Computed values

At the MACE-MPA-0 (machine-learned potential) level, AuCuNi₂Te₈ (C2/m, No. 12) shows a transverse speed of sound in a polycrystal of 1.613 km/s and an elastic Debye temperature of 180.2 K. At the SevenNet-0 (machine-learned potential) level, CdNaRbTe₂ (Cccm, No. 66) shows a formation energy of -0.9 eV/atom. At the DFT-PBEsol level, Cu substituting for Ru in Mo3Ru (Pm-3n) (1 in 8) shows a substitution energy of 0.4 eV. At the DFT-PBEsol level, a Te-on-As substitution (Te_As) (next to 2 Hf, 4 Pd and 1 Ti) in As₄Hf₂Pd₄Ti (Pm, No. 6) (1/16 substitution) shows a substitution energy of 0.4 eV. According to MACE-MPA-0 (machine-learned potential), Pb₄S₃Se (P2₁/m, No. 11) has a formation energy of -0.5 eV/atom. At the PET-OMat-S (machine-learned potential) level, S₂Se₂SnTi (Imm2, No. 44) shows a lowest optical phonon at the zone centre (negative if imaginary) of -77.28 cm⁻¹. At the MACE-MPA-0 (machine-learned potential) level, the (100) surface of ZrPd2Al5 (I4/mmm) (10.2 Å film) shows a surface energy of 1.5 J/m2. According to hybrid DFT (HSE06), the (001) surface of Ca4In2O (I41/amd) (13.7 Å film) has a density of states within about 0.2 eV of the Fermi level of 0.565 states/eV per atom. According to AM05, Mn₃Nb₂Ta (P4/mmm, No. 123) has a density of states within about 0.4 eV of the Fermi level of 0.499 states/eV per atom. At the DFT-PBEsol level, the (001) surface of SrMgGe3 (Cmcm) (4.0 Å film) shows a surface energy of 0.8 J/m2. At the DFT-PBEsol level, HfIr₄Sn₄Zr₃ (Pm, No. 6) shows a volume of 19 Å³/atom. According to DFT-PBEsol, the (010) surface of Tl2Se5 (C2/m) (12.3 Å film) has an electron affinity of 4.5 eV. According to DFT (r2SCAN), Sn2Si3 (I-4m2) has a lattice constant a of 4.165 Å and a lattice constant c of 29.58 Å. According to PBEsol+SOC, BaFeSi₃ (I4mm, No. 107) has a density of states within about 0.2 eV of the Fermi level of 0.803 states/eV per atom. According to DFT (LDA), a Cl-on-Se substitution (Cl_Se) (next to 3 Mg and 3 Sc) in MgScSe₂ (P3̄m1, No. 164) (1/18 substitution) has a density of states within about 0.4 eV of the Fermi level of 0.428 states/eV per atom. According to WC, the (100) facet of In₂N₄ScY (I4̄m2, No. 119) (11.8-Å-thick slab) has a computed band gap of 0.9 eV. At the PET-OMAD-S (machine-learned potential) level, the (110) facet of BrClPb (Pnma, No. 62) (5.9-Å-thick slab) shows a surface energy of 0.1 J/m2. According to DFT (r2SCAN), a neutral Ca vacancy (V_Ca) in AlCa₂Cu₃Ge₄ (P4̄m2, No. 115) (30 atoms/cell) has a density of states within about 0.4 eV of the Fermi level of 0.293 states/eV per atom. At the DFT (r2SCAN) level, the (110) surface of Fe3Al5 (P4/mmm) (8.3 Å film) (remark: doubtful) shows a surface energy of 1.7 J/m2. At the GAM level, AgS₃ScSn (Cmcm, No. 63) (remark: doubtful: it includes the strain energy of another functional's geometry) shows a formation energy of -0.7 eV/atom. At the r²SCAN+D3(BJ) level, Bi2STeI2 (Pm) shows a computed band gap of 1.6 eV. According to DFT (r2SCAN), the (100) surface of Ge5Si (P21/m) (13.8 Å film, hydrogen-capped) has an ionization energy of 4.6 eV. At the hybrid DFT (HSE06) level, an O-on-Cl substitution (O_Cl) in Ba₂ClN (R3̄m, No. 166) (25% O substitution) shows a computed gap between filled and empty levels of 1.343 eV and a net spin moment of the cell of 1 μB. According to r²SCAN+D3(BJ)-ATM, a sheet of InGa2TeSe2 (Cm) (2 layers) has a hole mass (harmonic mean over directions) of 0.282 m_e. According to PET-OMat-S (machine-learned potential), a sheet of WReTe4 (P-1) (1 layer) (remark: doubtful: it includes the strain energy of another functional's geometry) has a formation energy of -0.1 eV/atom. According to DFT-PBEsol, C₂Y (C2/m, No. 12) has a density of states within about 0.4 eV of the Fermi level of 0.137 states/eV per atom. At the HSE03 level, NbMo5 (C2/m) shows a computed band gap of 0.0 eV. According to vdW-DF2, an Ir-on-Ti substitution (Ir_Ti) in LiNbO3-type O₃TiZn (1/8 substitution) (remark: doubtful: differences from other cells or methods may come from unequal k-meshes, smearings or other settings) has a largest spin moment on one atom of 0.605 μB. At the WC level, a neutral As vacancy (V_As) (site 1 of 2) in AsGa₄N₃ (Pm, No. 6) (32-atom cell, chemical potentials of the pure elements) (remark: doubtful: it includes the strain energy of another functional's geometry) shows a formation energy of -0.6 eV. At the MN15-L level, a Mg-on-Hf substitution (Mg_Hf) in HfO₂ (Pca2₁, No. 29) (1/8 substitution) shows a net spin moment of the cell of 2 μB and a largest spin moment on one atom of 0.646 μB. According to DFT-PBEsol, Mn₅Ta₄Ti (P4/mmm, No. 123) has a lattice constant a of 3.013 Å, a lattice constant c of 15.02 Å, a density of 12.74 g/cm³, a mean distance to the nearest neighbour of 2.597 Å and a shortest distance between two atoms of 2.586 Å. According to DFT-PBEsol, a slab model of the (110) surface of SnTi₂V (thickness: approx. 12 Å, indexing: ordered cell, substitution: Pb for outermost Sn) has a net magnetic moment of 0.1 μB/atom.